Computed values

Si, point defect C_{i}, charge -1, Cs symmetry, local vibrational mode: the highest of 2 by r2SCAN -> share of the mode's kinetic energy (on the defect's C) 0.82, share of the mode's kinetic energy (on a Si 1.80 Å from the defect's C, the higher in share of 2 such) 0.08, share of the mode's kinetic energy (on a Si 1.80 Å from the defect's C, the lower in share of 2 such) 0.05, share of the mode's kinetic energy (on a Si 1.76 Å from the defect's C) 0.04, angle of the motion from a ⟨111⟩ direction (for the defect's C) 14 degrees
wurtzite AlN with Y on 25% of the cation sites, stress-free, one quasi-random Al36Y12N48 cell, uniform polarization reversal through the layered hexagonal structure by r2SCAN (remark: not checked against measurements) -> switching barrier 241.8 meV per formula unit, energy of the reversed state relative to the start, with the dopants left in place 10.8 meV per formula unit
gas-phase dissociation Ir(allyl)(CO)2 → Ir(CO)2 + allyl by PBE0-D3(BJ)//ωB97X-D3(BJ) (remark: not checked against measurements) -> bond dissociation energy at 0 K 3.46 eV
SiHMe3 adsorbed on β-Si3N4(0001) with 6.0 F and 6.0 NH per nm², coverage 0.67 per nm², intact by r2SCAN+rVV10 -> net Bader charge on the adsorbate 0.05 e, vacuum level shift on adsorption -0.24 eV
conversion of the ring species cyclo[CH2CH2CH2CH2CH]* to cyclo[CH2CH2CH2CHCH]* with release of H* onto Ir(211) by optB88-vdW//rev-vdW-DF2 (remark: the same calculation in rev-vdW-DF2 missed its lab check) -> activation barrier from the adsorbed reactant 0.04 eV
interstitial Ru in amorphous La2Si2O7, charge +3, Fermi level at mid-gap, mean over cells' lowest sites by HSE06 on r2SCAN geometries (remark: not checked against measurements; a learned potential made the glass; the glass settled further in some cells) -> solution energy (against a free Ru atom) -2.41 eV
splitting of a free CH2Cl molecule into neutral CHCl and H fragments by r2SCAN-D4//ωB97X-D3(BJ) (remark: not checked against measurements; a ground state's spin is unsure) -> bond dissociation energy at 0 K 4.41 eV
InGaZnO4 (amorphous, low density, 4.75 g/cm³), Ga atom (with a share of the trapped electrons; neighbours O at 1.89, 1.90 and 2.03 Å; nearest metal In at 2.71 Å; 2.91 Å from the defect) at an O vacancy holding one H (charge -1; as H on metal; the missing O was bonded to 2 Ga and 1 Zn; nearest metals Zn at 1.7 Å, Ga at 1.7 Å, Ga at 2.9 Å, Ga at 3.5 Å and In at 3.8 Å) by r2SCAN (remark: such values missed their lab check; a learned potential made the glass; metals trap two of the electrons, and in HSE06 such forms are almost never as stable as charge +1; the sign means little, as η is near 1) -> quadrupole coupling C_Q of ⁷¹Ga 17.8 MHz, field-gradient asymmetry η 0.89